Calculated properties

When TaCr2S6 (P-31m, no. 162) is calculated with r2SCAN+D3(BJ) (remark: doubtful: the cell and its end members may not have kept one structure), the energy of mixing from TaS2 and CrS2 in the P-3m1 structure is -253.5 meV/atom.